Calculated properties

[DFT (r2SCAN)] Zn2SnSiO6 (P21/c, #14): ΔE_f = -2.00 eV/atom
[r²SCAN+rVV10] Ag2Sb (P4/nmm, #129) (remark: doubtful: it includes the strain energy of another functional's geometry): ΔE_f = 0.06 eV/atom
[DFT (PBE)] Ge3Si7 (R3m, #160): ΔE_f = 0.02 eV/atom
[PBE+U] V6AgO15 (Cm): ΔE_f = -2.18 eV/atom